DFT results

Q: What does DFT (r2SCAN) give for Pd4 Pt3 V1 (space group Pmmn)?
A: The average Bader volume of V is 9.2 Å³, the average Bader volume of Pd is 14.9 Å³ and the average Bader volume of Pt is 16.4 Å³.

Task: estimate the DFT (r2SCAN) result for Sr2NiPd3Sb4 (space group P-4m2).
Answer: average Bader volume of Sr 19.4 Å³, average Bader volume of Ni 17.0 Å³, average Bader volume of Pd 22.5 Å³ and average Bader volume of Sb 26.4 Å³

Task: estimate the DFT (r2SCAN) result for Fe8 Hf3 In1 (space group R3m).
Answer: average Bader volume of Hf 14.3 Å³, average Bader volume of Fe 14.0 Å³ and average Bader volume of In 18.0 Å³

Task: estimate the DFT (r2SCAN) result for V4WMo (space group F-43m).
Answer: average Bader volume of V 11.6 Å³, average Bader volume of W 20.4 Å³ and average Bader volume of Mo 17.7 Å³

Q: What does r²SCAN+rVV10 give for C7H12Li2O11S (space group P-1)?
A: The average Bader volume of Li is 3.0 Å³, the average Bader volume of H is 2.5 Å³, the average Bader volume of C is 8.7 Å³, the average Bader volume of O is 16.7 Å³ and the average Bader volume of S is 5.1 Å³.

Q: What does DFT (r2SCAN) give for LuAgS2 (space group I41/amd)?
A: The average Bader volume of Ag is 19.6 Å³, the average Bader volume of Lu is 13.7 Å³ and the average Bader volume of S is 25.5 Å³.

Q: What does DFT (r2SCAN) give for TiCrIrGa (space group F-43m)?
A: The average Bader volume of Ti is 9.4 Å³, the average Bader volume of Cr is 12.0 Å³, the average Bader volume of Ir is 22.3 Å³ and the average Bader volume of Ga is 12.8 Å³.

Q: What does DFT (r2SCAN) give for C2 Nb4 Ni1 S4 (space group P2/m)?
A: The average Bader volume of Ni is 10.0 Å³, the average Bader volume of Nb is 11.7 Å³, the average Bader volume of C is 12.0 Å³ and the average Bader volume of S is 20.3 Å³.